DFT results

| compound | system | functional | remark | result |
|---|---|---|---|---|
| amorphous Ga-Zn oxide (Ga:Zn = 5:1) | Ga atom (bonded to 4 O at 1.81 to 1.85 Å) (the highest in coupling of 3 such), defect-free, quenched sample 6 | LAK on r2SCAN geometries | such values missed their lab check; a learned potential made the glass; the sign means little, as η is near 1 | ⁷¹Ga C_Q 14.1 MHz |
| amorphous In-Ga oxide (In:Ga = 1:5) | Ga atom (bonded to 5 O; 3.60 Å from the defect) at an O vacancy with one H 2.2 Å away (charge -1; as H on metal; the missing O was bonded to 3 Ga; the metals nearest to the vacant site are Ga at 1.5 Å, Ga at 1.6 Å, Ga at 2.2 Å, In at 3.2 Å and Ga at 3.4 Å) | LAK on r2SCAN geometries | such values missed their lab check; a learned potential made the glass; metals trap two of the electrons, and in HSE06 such forms are almost never as stable as charge +1; the sign means little, as η is near 1 | ⁷¹Ga C_Q 12.3 MHz |
| amorphous In-Ga oxide (In:Ga = 2:1) | Ga atom (bonded to 6 O; 3.61 Å from the defect) at interstitial H (charge +1; as a hydroxyl; nearest metals In at 2.4 Å, In at 2.4 Å, In at 3.0 Å, Ga at 3.1 Å and Ga at 3.1 Å) | LAK on r2SCAN geometries | such values missed their lab check; a learned potential made the glass | ⁷¹Ga C_Q 9.3 MHz |
| amorphous In-Ga-Zn oxide (In:Ga:Zn = 1:2:1) | Ga atom (bonded to 4 O; to 5 O without the defect; 3.52 Å from the defect) at interstitial H (charge -1; as a hydroxyl; nearest metals In at 2.7 Å, In at 2.9 Å, Ga at 3.1 Å, Ga at 3.2 Å and In at 3.2 Å) | LAK on r2SCAN geometries | such values missed their lab check; a learned potential made the glass; metals trap two of the electrons, and in HSE06 such forms are almost never as stable as charge +1; includes a lasting rearrangement of the glass | ⁷¹Ga C_Q 10.8 MHz |
| glassy Ga2O3 | Ga atom (bonded to 4 O at 1.79 to 1.91 Å), defect-free, quenched sample 8 | LAK on r2SCAN geometries | such values missed their lab check; a learned potential made the glass | ⁷¹Ga C_Q 20.2 MHz |
| amorphous InGaZnO4 (cooled at 3 K/ps) | Ga atom (bonded to 5 O; 3.37 Å from the defect) at an O vacancy with one H 2.2 Å away (charge -1; as H on metal; the missing O was bonded to 1 In, 1 Ga and 2 Zn; the metals nearest to the vacant site are Ga at 1.7 Å, Zn at 1.8 Å, Zn at 2.3 Å, In at 2.4 Å and Zn at 2.9 Å) | HSE06 on r2SCAN geometries | such values missed their lab check; a learned potential made the glass; metals trap two of the electrons, and in HSE06 such forms are almost never as stable as charge +1 | ⁷¹Ga C_Q -5.4 MHz |
| a-InGaZnO (In:Ga:Zn = 2:3:1) | Ga atom (neighbours O at 1.88, 1.96, 1.97 and 1.98 Å; H at 1.66 Å; nearest metal Zn at 2.91 Å; 1.66 Å from the defect) at an O vacancy holding one H (charge +1; as H on metal; the missing O was bonded to 1 In, 2 Ga and 1 Zn; nearest metals Ga at 2.0 Å, Zn at 2.1 Å, In at 2.3 Å, Ga at 2.4 Å and Ga at 3.4 Å) | r2SCAN | such values missed their lab check; a learned potential made the glass; includes a lasting rearrangement of the glass | ⁷¹Ga C_Q 20.1 MHz; asymmetry ηQ of the quadrupole coupling tensor 0.77 |
| a-InGaZnO (In:Ga:Zn = 1:3:2) | Ga atom (bonded to 4 O; 3.21 Å from the defect) at an O vacancy holding one H (charge +1; as H on metal; the missing O was bonded to 2 In and 1 Ga; nearest metals In at 1.9 Å, In at 2.1 Å, Ga at 2.8 Å, Zn at 3.3 Å and Ga at 3.4 Å) | HSE06 on r2SCAN geometries | such values missed their lab check; a learned potential made the glass | ⁷¹Ga C_Q 12.6 MHz |
| a-InGaZnO (In:Ga:Zn = 1:4:1) | Ga atom (bonded to 5 O; to 6 O without the defect; 3.79 Å from the defect) at an O vacancy holding one H (charge +1; as H on metal; the missing O was bonded to 1 In, 1 Ga and 1 Zn; nearest metals Ga at 1.9 Å, In at 2.2 Å, Zn at 2.2 Å, Ga at 3.4 Å and Ga at 3.6 Å) | r2SCAN | such values missed their lab check; a learned potential made the glass | ⁷¹Ga C_Q -20.6 MHz; asymmetry ηQ of the quadrupole coupling tensor 0.48 |
| a-InGaO (In:Ga = 1:1) | Ga atom (bonded to 5 O; 3.98 Å from the defect) at an O vacancy (charge +2; the missing O was bonded to 3 In; nearest metals In at 2.7 Å, In at 2.7 Å, Ga at 2.8 Å, In at 2.9 Å and In at 3.2 Å) | HSE06 on r2SCAN geometries | such values missed their lab check; a learned potential made the glass | ⁷¹Ga C_Q -18.7 MHz |
| a-InGaZnO (In:Ga:Zn = 1:3:6) | Ga atom (bonded to 4 O; 3.61 Å from the defect) at an O vacancy with one H 3.7 Å away (charge -1; as H on metal; the missing O was bonded to 1 Ga and 3 Zn; the metals nearest to the vacant site are Ga at 1.3 Å, Ga at 1.7 Å, Zn at 2.3 Å, Zn at 3.3 Å and Zn at 3.4 Å) | LAK on r2SCAN geometries | such values missed their lab check; a learned potential made the glass; metals trap two of the electrons, and in HSE06 such forms are almost never as stable as charge +1 | ⁷¹Ga C_Q 12.4 MHz |
| a-GaZnO (Ga:Zn = 1:5) | Ga atom (with a share of the trapped electrons; neighbours O at 1.91, 1.94 and 1.95 Å; nearest metal Zn at 2.42 Å; 1.6 Å from the defect) at an O vacancy with one H 2.8 Å away (charge -1; as H on metal; the missing O was bonded to 1 Ga and 2 Zn; the metals nearest to the vacant site are Zn at 1.5 Å, Ga at 1.6 Å, Zn at 1.9 Å, Zn at 3.2 Å and Zn at 3.5 Å) | HSE06 on r2SCAN geometries | such values missed their lab check; a learned potential made the glass; metals trap two of the electrons, and in HSE06 such forms are almost never as stable as charge +1 | ⁷¹Ga C_Q 25.0 MHz; asymmetry ηQ of the quadrupole coupling tensor 0.80 |
| a-GaZnO (Ga:Zn = 1:2) | Ga atom (bonded to 4 O at 1.82 to 1.92 Å) (the lower in coupling of 2 such), defect-free, quenched sample 6 | LAK on r2SCAN geometries | such values missed their lab check; a learned potential made the glass | ⁷¹Ga C_Q -14.2 MHz |
| amorphous In-Ga-Zn oxide (In:Ga:Zn = 2:1:2) | Ga atom (bonded to 4 O at 1.80 to 1.89 Å), defect-free, quenched sample 7 | r2SCAN with semicore states | such values missed their lab check; a learned potential made the glass | ⁷¹Ga C_Q 16.3 MHz |
| a-InGaZnO (In:Ga:Zn = 3:2:1) | Ga atom (bonded to 5 O at 1.86 to 2.30 Å), defect-free, quenched sample 3 | r2SCAN with semicore states | such values missed their lab check; a learned potential made the glass | ⁷¹Ga C_Q 13.1 MHz |
| a-GaZnO (Ga:Zn = 1:1) | Ga atom (bonded to 4 O; 3.80 Å from the defect) at interstitial H (charge -1; as a hydroxyl; nearest metals Zn at 2.4 Å, Zn at 2.5 Å, Ga at 2.6 Å, Ga at 2.7 Å and Zn at 2.7 Å) | LAK on r2SCAN geometries | such values missed their lab check; a learned potential made the glass; metals trap two of the electrons; includes a lasting rearrangement of the glass; the sign means little, as η is near 1 | ⁷¹Ga C_Q -17.4 MHz |
| amorphous In-Ga oxide (In:Ga = 1:2) | Ga atom (bonded to 5 O at 1.88 to 2.00 Å), defect-free, quenched sample 4 | LAK on r2SCAN geometries | such values missed their lab check; a learned potential made the glass; the sign means little, as η is near 1 | ⁷¹Ga C_Q -10.6 MHz |
| a-InGaZnO (In:Ga:Zn = 4:2:3) | Ga atom (bonded to 4 O; 3.39 Å from the defect) at interstitial H (charge -1; as a hydroxyl; nearest metals Zn at 2.4 Å, In at 2.7 Å, In at 2.8 Å, In at 2.8 Å and Ga at 3.4 Å) | LAK on r2SCAN geometries | such values missed their lab check; a learned potential made the glass; it may ionize in a larger cell; metals trap two of the electrons, and in HSE06 such forms are almost never as stable as charge +1; includes a lasting rearrangement of the glass | ⁷¹Ga C_Q -14.1 MHz |
| amorphous In-Ga-Zn oxide (In:Ga:Zn = 3:1:1) | Ga atom (bonded to 4 O at 1.82 to 1.89 Å), defect-free, quenched sample 7 | r2SCAN with semicore states | such values missed their lab check; a learned potential made the glass; the sign means little, as η is near 1 | ⁷¹Ga C_Q -15.2 MHz |
| a-GaZnO (Ga:Zn = 2:1) | Ga atom (bonded to 5 O at 1.88 to 2.21 Å), defect-free, quenched sample 4 | LAK on r2SCAN geometries | such values missed their lab check; a learned potential made the glass | ⁷¹Ga C_Q -12.6 MHz |